BaBe2N2 (space group I4/mcm)
functional: DFT-PBEsol
remark: doubtful: two programs disagree under PBEsol
thermal expansion coefficient across the c axis at 300 K: -0.794 10⁻⁶/K